When CaHg2Al2 (I4/mmm) is calculated with r²SCAN, the mass per unit volume is 7.45 g/cm³, the cohesion energy is 2.36 eV per atom and the density of states at the Fermi level is 0.34 per eV per atom. When Ni4Zn (I4/m) (u: 6.7, double counting: fixed, kelvin: 600) is calculated with PBEsol+DMFT at 600 K with U = 6.7 eV and a fixed double counting, the DMFT magnetic-ion character of the band-edge states (lesser of the two edge values, 0 if there is no gap or a broad band defines it) is 0.0 %. We ran r²SCAN on Br2Cl2O4Si3 (I41) and found that its mass per unit volume is 1.96 g/cm³ and its cohesion energy is 4.95 eV per atom. We ran r²SCAN on Th3C (Immm) and found that its elastic shear modulus is 17 GPa and its Young's modulus is 46 GPa. When ZrI3 (C2/m) is calculated with HSE06, the calculated Eg is 0.98 eV. We ran r²SCAN+U on CsCuF6V (C2/c) and found that its maximum atomic magnetic moment μ_max is 1.49 Bohr magnetons, its μ0M is 0.00 T and its magnetic energy difference ΔE = E_other − EFM (lowest-energy other order) is -28 meV per magnetic atom. We ran r²SCAN+U on F4NiTl2 (I4/mmm) and found that its calculated Eg is 3.74 eV. We ran r²SCAN+D4 on CO2 (P-3m1) and found that its heat of formation is -1.32 eV per atom. We ran DD-RSH-CAM on BeCO3 (Ama2) and found that its calculated Eg is 11.43 eV. We ran r²SCAN on As4Mg3Rb2Si (C222) and found that its mass per unit volume is 3.49 g/cm³, its E_hull (compound itself excluded from the hull) is -10 meV per atom and its cohesion energy is 2.98 eV per atom. We ran HSE06 on LuYBr3 (C2/m) and found that its calculated Eg is 1.13 eV. We ran r²SCAN on Li2FeS2 (P3m1) and found that its maximum atomic magnetic moment μ_max is 3.21 Bohr magnetons and its μ0M is 0.00 T.